Formula & Symmetry & Case & Functional & Surface energy [J/m2] \\
\hline
V$_2$O$_5$ & Fdd2 & (110)-oriented surface, top layer O, then O and V & DFT-r2SCAN & 0.37 \\
Li$_3$Ba$_2$TaN$_4$ & C2/c & (10-1)-oriented surface, top layer Ba, then N & DFT-r2SCAN & 0.63 \\
Sr$_2$FeUO$_6$ & P2$_1$/c & (10-1)-oriented surface, top layer O, then O & r2SCAN+U & 0.93 \\
ThSi2-type YSi$_2$ & - & (105)-oriented surface, top layer Si, then Y, Si and Si & DFT-r2SCAN & 0.56 \\
ScSe5 & Cmcm & (021) surface, ending in Se over Se, Sc, Se and Se & r2SCAN+rVV10 & 0.36 \\
Zr$_3$GaO & Cmcm & (100)-oriented surface, top layer Zr$_3$GaO, then Zr$_3$GaO & DFT-r2SCAN & 1.98 \\
Pr$_5$Tl$_3$ & I4/mcm & (101)-oriented surface, top layer Pr, then Tl & DFT-r2SCAN & 0.85 \\
Sc3AsP2 & P-3m1 & (0001) surface, ending in half a plane of As over Sc & DFT-r2SCAN & 1.91 \\
Na$_2$AgAs & Cmcm & (100)-oriented surface, top layer Na, then AgAs & DFT-r2SCAN & 0.40 \\
B2 ZrZn & - & (110)-oriented surface, top layer ZrZn, then ZrZn & DFT-r2SCAN & 1.86 \\
SrMg$_2$Ga$_2$N$_4$ & Cm & (010)-oriented surface, top layer SrMg$_2$Ga$_2$N$_4$, then SrMg$_2$Ga$_2$N$_4$ & DFT-r2SCAN & 1.67 \\
krieselite (Al$_2$GeO$_4$F$_2$) & - & (100)-oriented surface, top layer 2 O, then O & DFT-r2SCAN & 1.84 \\
Y$_4$CON$_2$ & I4/mmm & (101)-oriented surface, top layer half a layer of YO, then YN & DFT-r2SCAN & 1.61 \\
Sc$_3$Co$_2$Ge$_3$ & Cmcm & (010)-oriented surface, top layer 2 Sc, then 2 Ge & DFT-r2SCAN & 1.15 \\
AgCuAl$_2$O$_4$ & P-6m2 & (0001)-oriented surface, top layer half a layer of Ag, then O & DFT-r2SCAN & 1.68 \\
La4AsS3 & I4/mmm & (100) surface, ending in La4AsS3 over La4AsS3 & r2SCAN+rVV10 & 0.81 \\